* tetragonal Ta4NbMo5 (#123), shear strain of +0.75% between the [100] and [001] directions: r²SCAN average nearest-neighbor distance 2.780 angstrom, shortest Nb–X distance (X in the first shell) 2.779 angstrom, longest Nb–X distance (X = first-shell neighbor) 2.793 angstrom
* orthorhombic La3ScBiSb3 (#38), using the La3YBiSb3 cell parameters: r²SCAN average nearest-neighbor distance 3.186 angstrom, average of the 6 shortest interatomic distances from the Sc site 3.139 angstrom
* trigonal magnesium oxide (#156), using the ZnO cell parameters: r²SCAN average nearest-neighbor distance 1.974 angstrom, average of the 4 shortest interatomic distances from the Mg site 1.976 angstrom
* monoclinic ZrScRu7 (#8), using the ZrScFe7 cell parameters: r²SCAN average nearest-neighbor distance 2.513 angstrom, first-shell ⟨d⟩ at the Ru site 2.646 angstrom
* tetragonal Ti2Si3C5 (#119), using the Hf2Si3C5 cell parameters: r²SCAN average nearest-neighbor distance 1.987 angstrom, average of the 4 shortest interatomic distances from the Ti site 2.076 angstrom
* Ge2Bi2S5 (P-3m1), +2.4% biaxial strain in the (0001) plane, other dimensions held: r2SCAN+rVV10 average nearest-neighbor distance 2.743 angstrom, shortest Ge–X distance (X in the first shell) 2.752 angstrom, longest Ge–X distance (X = first-shell neighbor) 2.764 angstrom
* orthorhombic CSi5 (#21), biaxially strained by +4.5% in the (010) plane, cell otherwise fixed: r²SCAN average nearest-neighbor distance 2.169 angstrom, shortest Si–X distance (X in the first shell) 2.064 angstrom, longest Si–X distance (X = first-shell neighbor) 2.404 angstrom
* SeTe (C2/m), +2% biaxial strain in the (001) plane, other dimensions held: r2SCAN+D3(BJ) average nearest-neighbor distance 2.595 angstrom, shortest Te–X distance (X in the first shell) 2.857 angstrom, longest Te–X distance (X = first-shell neighbor) 3.041 angstrom
* monoclinic WHf2SSe5 (#8), using the VHf2SSe5 cell parameters: r2SCAN+D3(BJ) average nearest-neighbor distance 2.566 angstrom, average of the 6 shortest interatomic distances from the W site 2.560 angstrom
* rhombohedral Al3VO7 (#160), using the Ga3VO7 cell parameters: HSE average nearest-neighbor distance 1.790 angstrom, average of the 5 shortest interatomic distances from the Al site 1.920 angstrom
* Ruddlesden-Popper Ba2ZrO4, shear strain of +3% between the [001] and [100] directions: HSE average nearest-neighbor distance 2.249 angstrom, longest Ba–X distance (X = first-shell neighbor) 2.989 angstrom
* rhombohedral Ge3Sc2Se3Te3 (#160), biaxially strained by +3.6% in the (0001) plane, cell otherwise fixed: r2SCAN+rVV10 average nearest-neighbor distance 2.753 angstrom, shortest Te–X distance (X in the first shell) 2.768 angstrom, longest Te–X distance (X = first-shell neighbor) 2.788 angstrom
* rhombohedral Mg2NiGaO6 (#146), biaxially strained by +1% in the (0001) plane, cell otherwise fixed: r²SCAN average nearest-neighbor distance 1.919 angstrom, shortest O–X distance (X in the first shell) 1.871 angstrom, longest O–X distance (X = first-shell neighbor) 2.124 angstrom
* PdNi5 (P-62m), on the lattice of MnNi5: GGA-PBEsol average nearest-neighbor distance 2.440 angstrom, average of the 12 shortest interatomic distances from the Pd site 2.487 angstrom
* alpha′-Ag3In (Pm-3m), +3.6% uniaxial strain along [111], other dimensions held: r²SCAN average nearest-neighbor distance 2.961 angstrom, shortest Ag–X distance (X in the first shell) 2.961 angstrom, longest Ag–X distance (X = first-shell neighbor) 3.033 angstrom
* monoclinic TiNb2TaC4 (#10), using the TiW2TaC4 cell parameters: r²SCAN average nearest-neighbor distance 2.178 angstrom, average of the 6 shortest interatomic distances from the Nb site 2.206 angstrom